Simulation summary

formula, space group, case, theory, remark, result
diffusion of the interstitial O along the (112)[1-10] symmetric tilt grain boundary in θ-CuAl2, -, -, r²SCAN, not checked against measurements; a path might leave an antisite behind, "migration energy along [1-10] 1.96 eV; migration energy along [11-1] 1.96 eV; lowest-direction migration energy relative to bulk 0.60 eV; migration barrier in the easiest direction minus the bulk's, plus the segregation energy 0.40 eV"
grain-boundary diffusion of interstitial O along the Σ5 (210)[001] STGB of CsCl-type RuAl, -, -, RPBE, not checked against measurements, "migration energy along [001] 0.27 eV; migration energy along [1-20] 1.53 eV; lowest-direction migration energy relative to bulk -0.99 eV; migration barrier in the easiest direction minus the bulk's, plus the segregation energy -1.87 eV"
niobium metal, Im-3m, chromium diffusing interstitially, optB86b-vdW on r²SCAN geometries, not checked against measurements; activation energies built on it missed their lab check, migration barrier in all three dimensions 0.12 eV
cobalt disilicide, Fm-3m, chromium diffusing interstitially, r²SCAN, not checked against measurements, "migration barrier in all three dimensions 3.22 eV; formation energy of the highest transition state for Cr migration, referenced to bulk Cr 2.70 eV"
zircon-type ZrSiO4, -, "germanium diffusing interstitially, path: the lowest for long-range travel along one line, charge 0", HSE06, not checked against measurements, migration barrier 0.33 eV
diffusion of the interstitial O along the (112)[1-10] symmetric tilt grain boundary in C11b WSi2, -, -, GGA-PBEsol, not checked against measurements; some host atoms leave their sites in the lowest form, "migration energy along [1-10] 1.05 eV; migration energy along [11-1] 1.22 eV; lowest-direction migration energy relative to bulk 0.08 eV; migration barrier in the easiest direction minus the bulk's, plus the segregation energy -1.81 eV"
zinc-blende ZnS, -, "aluminum diffusing interstitially, path: the lowest for long-range travel, charge +1", r²SCAN, not checked against measurements, migration barrier 0.95 eV
tantalum diboride, P6/mmm, ruthenium diffusing interstitially, HSE06 on r²SCAN geometries, not checked against measurements; a hybrid on so coarse a k-mesh is unreliable in a metal, activation energy for migration within the (001) plane 4.23 eV
RhAl, Pm-3m, "Sb migration by the vacancy mechanism, starting from Sb on Rh's site and a vacancy of Rh, whose lowest pair has Sb moved to Al's site", optB86b-vdW on r²SCAN geometries, not checked against measurements; an upper bound; activation energies built on it missed their lab check, "migration barrier in all three dimensions 3.06 eV; maximum saddle-point energy of the dopant-moving jumps, with the lowest dopant–vacancy pair as zero 0.59 eV"
tungsten carbide, P-6m2, tin diffusing interstitially, optB86b-vdW on r²SCAN geometries, not checked against measurements, "activation energy for migration within the (001) plane 2.67 eV; formation energy of the highest transition state for Sn migration, referenced to bulk Sn 16.24 eV"
Mo3Al, Pm-3n, "vacancy-mediated palladium diffusion, occupying the Mo lattice site, associated with a missing Mo atom", PBEsol on r²SCAN geometries, not checked against measurements; an upper bound; activation energies built on it missed their lab check, "migration energy along [010] 3.43 eV; upper-bound activation energy for migration in three dimensions 3.85 eV; maximum saddle-point energy of the dopant-moving jumps, with the lowest dopant–vacancy pair as zero 2.57 eV"
diffusion of the interstitial C along the coincidence interface of Si-terminated CoSi2(111) with β-Si3N4(0001), -, "4:1 coincidence cell, rotation angle 0°, Si3N4 strained by -1.2% and -1.2%", GGA-PBEsol, "the same calculation in r2SCAN missed its lab check; an idealized interface; depends on the coverage, as the cell is narrow", migration energy along [-101] 1.45 eV; migration energy along [1-21] 1.45 eV
RuSi, Pm-3m, "Al migration by the vacancy mechanism, on Si's site, paired with a vacancy of Si", PBEsol on r²SCAN geometries, not checked against measurements; activation energies built on it missed their lab check, "migration barrier in all three dimensions 2.54 eV; maximum saddle-point energy of the dopant-moving jumps, with the lowest dopant–vacancy pair as zero 2.54 eV"
diffusion of the pair of substitutional Ge and a vacancy on Ni sites in bulk CsCl-type NiAl, -, -, r²SCAN, not checked against measurements, migration energy 2.86 eV
titanium silicocarbide, P63/mmc, "vacancy-mediated niobium diffusion, occupying the Si lattice site, associated with a missing Si atom", optB86b-vdW on r²SCAN geometries, not checked against measurements; activation energies built on it missed their lab check, "activation energy for migration within the (001) plane 0.99 eV; maximum saddle-point energy of the dopant-moving jumps, with the lowest dopant–vacancy pair as zero 0.99 eV"
gallium(III) phosphide, -, "titanium diffusing interstitially, path: the lowest for long-range travel, charge +1", r²SCAN, not checked against measurements, "migration barrier 1.77 eV; migration volume (positive if pressure raises the barrier) 10.2 Å^3; rate of change of the diffusion barrier with equibiaxial tensile strain in the (001) plane, lowest value over orientations -66 meV/%; biaxial strain sensitivity of the activation energy for migration, (001) plane, tension positive, signed maximum over orientations -60 meV/%; lowest (signed) strain coefficient of the migration energy among orientations, under uniaxial tension along [110] -63 meV/%; maximum strain derivative of the migration barrier over orientations, uniaxial stress along [110] (tensile strain positive) 4 meV/%"
dititanium nitride, P42/mnm, sodium diffusing interstitially, RPBE on r²SCAN geometries, not checked against measurements, "migration energy along [001] 0.08 eV; migration barrier in all three dimensions 2.37 eV; formation energy of the highest transition state for Na migration, referenced to bulk Na 6.25 eV"
diffusion of the Mo vacancy along the coincidence interface of tetragonal MoSi2(110) with Ti(0001), -, "domain matching at 4:9 surface unit cells, 0.1° twist, Ti carrying strains of 2.8% and 2.5%", RPBE, "the same calculation in r2SCAN missed its lab check; an idealized interface; metastable, as the host can rebuild around the defect", "migration energy along [-111] 3.44 eV; E_a for in-plane migration perpendicular to [-111] 3.44 eV; lowest-direction migration energy relative to bulk -1.89 eV; migration barrier in the easiest direction minus the bulk's, plus the segregation energy -4.14 eV"
niobium disilicide, P6222, "vacancy-mediated yttrium diffusion, occupying the Nb lattice site, associated with a missing Nb atom", PBEsol on r²SCAN geometries, not checked against measurements; an upper bound; activation energies built on it missed their lab check, "migration energy along [001] 4.79 eV; upper-bound activation energy for migration in three dimensions 4.98 eV; maximum saddle-point energy of the dopant-moving jumps, with the lowest dopant–vacancy pair as zero 4.33 eV"
vanadium mononitride, P-6m2, "vacancy-mediated potassium diffusion, occupying the V lattice site, associated with a missing V atom", optB86b-vdW on r²SCAN geometries, not checked against measurements; a structure wasn't relaxed in its final electronic state; activation energies built on it missed their lab check, "activation energy for migration within the (001) plane 2.88 eV; upper-bound activation energy for migration in three dimensions 3.03 eV; maximum saddle-point energy of the dopant-moving jumps, with the lowest dopant–vacancy pair as zero 0.40 eV"
diffusion of the pair of substitutional S and a vacancy on Ni sites along the (011) twin boundary in MnP-type NiSi, -, -, GGA-PBEsol, not checked against measurements; a path might leave an antisite behind, "migration energy along [100] 2.29 eV; lowest-direction migration energy relative to bulk 0.32 eV; migration barrier in the easiest direction minus the bulk's, plus the segregation energy -0.38 eV"
tungsten, Pm-3n, "vacancy-mediated lanthanum diffusion, occupying the W lattice site, associated with a missing W atom", optB86b-vdW on r²SCAN geometries, not checked against measurements, "migration energy along [010] 5.22 eV; upper-bound activation energy for migration in three dimensions 5.73 eV; maximum saddle-point energy of the dopant-moving jumps, with the lowest dopant–vacancy pair as zero 5.22 eV; impurity–vacancy binding energy (positive if attractive) 3.78 eV"
ZrSi2, Cmcm, "Ni migration by the interstitial mechanism, axes c < a < b", PBEsol on r²SCAN geometries, not checked against measurements, "activation energy for migration within the (010) plane 3.07 eV; upper-bound activation energy for migration in three dimensions 4.54 eV; formation energy of the highest transition state for Ni migration, referenced to bulk Ni 2.00 eV"
Ti2CN, I41/amd, "Cd migration by the vacancy mechanism, an ordered alloy, on Ti's site, paired with a vacancy of Ti", RPBE on r²SCAN geometries, not checked against measurements; activation energies built on it missed their lab check, "migration barrier in all three dimensions 3.88 eV; maximum saddle-point energy of the dopant-moving jumps, with the lowest dopant–vacancy pair as zero 1.31 eV"